First-principles data

[r2SCAN+rVV10] GaBP2 (P-3m1): computed bandgap = 0.00 eV
[PET-OMat-S (machine-learned potential)] Ga3AlAs4 (P3m1): volume per atom = 23.7 Å³ per atom
[optB88-vdW] NaBi (P4/mmm): volume per atom = 29.0 Å³ per atom
[PBEsol] AlVC2 (P3m1), -2% uniaxial strain along [0001] (remark: doubtful: the average over energy may be far from the value at the Fermi level itself, and can even change the other way): density of states N(E) averaged over approximately EF ± 0.4 eV = 0.367 states/eV per atom, spin polarisation near the Fermi level = 11.40 %
[PBE] rock-salt LaSb (Fm-3m): lattice parameter a = 6.546 Å, mass density = 6.173 g/cm³, mean distance to the closest neighbouring atom = 3.273 Å, min. Sb–1NN distance = 3.273 Å, longest Sb bond length in the first coordination shell = 3.273 Å [expt.: a = 6.48 Å (NaCl type (B1))]
[PBEsol] ordered MoS0.5Se1.5, two-dimensional crystal (remark: doubtful): VBM depth below vacuum = 5.33 eV
[WC] HfSiC2 (R3m) (remark: doubtful: it includes the strain energy of another functional's geometry): enthalpy of formation = -0.04 eV atom⁻¹
[HSE03] Nb2Se5 (C2/m): computed bandgap = 0.00 eV